Computed values

| formula | space group | functional | cell volume per atom [A^3/atom] |
|---|---|---|---|
| In2AlGa5As8 | Cm | DFT (PBEsol) | 24.2 |